| formula | symmetry | case | method | remark | result |
|---|---|---|---|---|---|
| C | Fd-3m, no. 227 | pair made of a substitutional arsenic atom and a carbon vacancy, total magnetization (μB): 2 for q = +1, 1 for q = 0 | DD-r2SCAN | such values missed their lab check | Franck–Condon energy EFC in final charge state +1, from the ground-state geometry of initial charge state 0 0.09 eV; S (q = +1, from the q = 0 geometry) 0.85; ħω_eff, charge state q = +1, along the +1/0 configuration coordinate 107 meV; Franck–Condon energy EFC in final charge state 0, from the ground-state geometry of initial charge state +1 0.09 eV; S (q = 0, from the q = +1 geometry) 0.82; ħω_eff, charge state q = 0, along the +1/0 configuration coordinate 110 meV |
| α-Al2O3 | - | substitutional chlorine impurity at the oxygen site, total magnetization (μB): 1 for q = 0, 0 for q = -1 | r²SCAN | one charge is never the lowest (negative U); from an extrapolated curve; such values missed their lab check | Franck–Condon energy EFC in final charge state -1, from the ground-state geometry of initial charge state 0 1.43 eV; S (q = -1, from the q = 0 geometry) 20 |
| zinc-blende GaAs | F-43m | W on Ga's site, net spin 2 μB at charge +1 and 1 μB at charge 0 | DD-r2SCAN | the spin is unsure; such values missed their lab check | Franck–Condon energy EFC in final charge state +1, from the ground-state geometry of initial charge state 0 0.07 eV; S (q = +1, from the q = 0 geometry) 3.2; ħω_eff, charge state q = +1, along the +1/0 configuration coordinate 20 meV; Franck–Condon energy EFC in final charge state 0, from the ground-state geometry of initial charge state +1 0.07 eV; S (q = 0, from the q = +1 geometry) 3.2; ħω_eff, charge state q = 0, along the +1/0 configuration coordinate 20 meV |
| monoclinic ZrO2 | P21/c | vanadium (V, which isn't a vacancy) on Zr's site, net spin 0 μB at charge +1 and 1 μB at charge 0 | HSE06 | such values missed their lab check | Franck–Condon energy EFC in final charge state +1, from the ground-state geometry of initial charge state 0 1.06 eV; S (q = +1, from the q = 0 geometry) 23; ħω_eff, charge state q = +1, along the +1/0 configuration coordinate 40 meV; Franck–Condon energy EFC in final charge state 0, from the ground-state geometry of initial charge state +1 1.26 eV; S (q = 0, from the q = +1 geometry) 33; ħω_eff, charge state q = 0, along the +1/0 configuration coordinate 33 meV |